Calculated properties

| crystal | system | functional | remark | adsorption energy ΔE_ads (exothermic negative) [eV] |
|---|---|---|---|---|
| Al(CH3)3 adsorbed on Rh(211) precovered with hexafluoroacetylacetonate at 1.7 per nm² | 1.78 nm² cell, hfac: hexafluoroacetylacetonate | rev-vdW-DF2 | this method missed its lab check on clean surfaces; the layer rearranges into a higher form than its reference, and a lower one may exist; an adsorbed state may be short-lived; it may split as it lands; the layer has a lower arrangement that the search missed; the search may have missed a lower arrangement of the layer | -2.29 |